PET-OMat-S (machine-learned potential) run on rock-salt GaN [Fm-3m], (001) surface, 12.8 Å film finished: E_surf = 0.78 J m-2
DFT-PBE run on ZrTiSi4 [Amm2, No. 38], (010) slab, 3.6 Å slab (remark: doubtful: it includes the strain energy of another functional's geometry) finished: E_surf = 2.00 J m-2
DFT-PBE run on Nb3V [Pmma], (100) surface, 9.6 Å film (remark: doubtful: it includes the strain energy of another functional's geometry) finished: E_surf = 2.29 J m-2
AM05 run on NiZnInBi [P3m1], (11-20) surface, 8.6 Å film (remark: doubtful: it includes the strain energy of another functional's geometry) finished: E_surf = 0.92 J m-2
DFT-PBE run on InGa2Al2As5 [R3m], (11-20) surface, 8.2 Å film finished: E_surf = 0.55 J m-2
DFT-r2SCAN run on Ti2SiGe [P21/m, No. 11], (010) slab, 9.1 Å slab (remark: doubtful: it includes the strain energy of another functional's geometry) finished: E_surf = 1.72 J m-2
PET-OMat-S (machine-learned potential) run on Ga5AlN6 [P31m], (10-10) surface, 14.4 Å film finished: E_surf = 1.68 J m-2
PET-OMAD-S (machine-learned potential) run on Rb2PdC2 [P-3m1], (11-20) surface, 8.0 Å film finished: E_surf = 0.30 J m-2
DFT-PBEsol run on TaNbN [P4/nmm, No. 129], (100) slab, 4.7 Å slab (remark: doubtful: it includes the strain energy of another functional's geometry) finished: E_surf = 2.71 J m-2
DFT-PBE run on tetragonal rutile vanadium(IV) oxide, (100) slab, 11.5 Å slab finished: E_surf = 0.45 J m-2
DFT-PBE run on Fe3Co2Pt [P4/mmm, No. 123], (110) slab, 3.9 Å slab finished: E_surf = 2.15 J m-2
DFT-r2SCAN run on ZrWC [P3m1], (11-20) surface, 6.3 Å film (remark: doubtful: it includes the strain energy of another functional's geometry) finished: E_surf = 2.80 J m-2